Simulation summary

amorphous GeSe2, reaction Se-Se + H2S → Se-SH + H-Se of one molecule with one Se-Se bond, at one 2.34 Å bond picked for a low transition state and for a low product, with the attacked Se bonded to 1 Se and 1 Ge, and the leaving Se to 1 Se and 1 Ge at an angle of 101° to the bond, in the product by r2SCAN+rVV10 (remark: a learned potential made the glass) -> distance between the attacked and leaving Se atoms 3.21 Å, d(Se–S) between the attacked atom and the S from the molecule 2.22 Å, distance between the S of the molecule and the transferred H 5.69 Å, interatomic distance between the departing Se and the migrating H 1.48 Å